Simulation summary

1. low-density amorphous InGaZnO4 (5.53 g/cm³), O atom (neighbours Ga at 1.86 Å (which has 4 O), In at 2.10 Å (4 O), In at 2.12 Å (5 O); 2.66 Å from the defect) at an O vacancy holding one H (charge 0; as H on metal; the missing O was bonded to 1 In, 1 Ga and 1 Zn; nearest metals Ga at 1.7 Å, Zn at 2.2 Å, In at 2.3 Å, Ga at 2.8 Å and Ga at 3.3 Å): HSE06 on r2SCAN geometries (remark: a learned potential made the glass; it may ionize in a larger cell; this form is never the stable one in HSE06) Ns↑ − Ns↓ in the atom's PAW sphere 0.010 electrons, p component of the local spin magnetization in the PAW sphere 0.061 electrons